First-principles data

HSE06//r²SCAN+rVV10 gives the removal of one surface atom as SiCl4(g) on Si(100)-(2×1):H (one H on each dimer atom) after adsorbing 5.1 HCl per nm² (1.18 nm² supercell) (remark: not checked against measurements; a rebuilt layer, which a real surface needn't reach; an upper bound) a removal energy (at the easiest site found, with any ligands taken from the surface) of 1.98 eV.